cubic AlN(001) slab (space group Fm-3m, cubic), 18.2 Å thick film by DFT-r2SCAN -> electron affinity 0.99 eV; vs measured: AlN (wurtzite, P63mc): electron affinity = 1.9 eV (298 K)
rhombohedral MgZnO2(11-20) slab (space group R3m, rhombohedral), 6.5 Å thick film by DFT (LDA) -> electron affinity 4.01 eV
rhombohedral BiSbSe2Te (space group R3m, rhombohedral), 2D sheet, 1 layer thick by DFT (LDA) (remark: doubtful) -> electron affinity 5.20 eV
rhombohedral ScSbSe2Te (space group R3m, rhombohedral), 2D sheet, 3-layer-thick film by optB88-vdW (remark: doubtful) -> electron affinity 6.45 eV
rhombohedral AlBNAs(11-20) slab (space group R3m, rhombohedral), 6.5 Å thick film by DFT-PBEsol -> electron affinity 3.87 eV
rhombohedral CdCl2 (space group R-3m, rhombohedral), 2D sheet, 2-layer-thick film by DFT-r2SCAN -> electron affinity 3.90 eV
Zn5S2Te3 (space group R3m), (11-20) surface, 4.1 Å film by DFT-PBEsol -> electron affinity 3.04 eV
CdP4 (space group P21/c), (010) surface, 10.2 Å film by DFT-PBEsol (remark: doubtful: the cells may differ in a second way, such as a distortion that only some of them made, so their differences needn't come from the stated change) -> electron affinity 4.29 eV
AlIn3Ga2Se6, 2D sheet by LAK (remark: doubtful) -> electron affinity 3.67 eV
rhombohedral Sc3AlN4(11-20) slab (space group R-3m, rhombohedral), 7.7 Å thick film by r2SCAN+D3(BJ)-ATM -> electron affinity 2.88 eV
monoclinic Ge3Si(100) slab (space group C2/m, monoclinic), 19.5 Å film with H-terminated surfaces by HSE06@PBE -> electron affinity 3.42 eV
tetragonal In2GaAs3(100) slab (space group I-4m2, tetragonal), 4.2 Å thick film by DFT (LDA) -> electron affinity 4.12 eV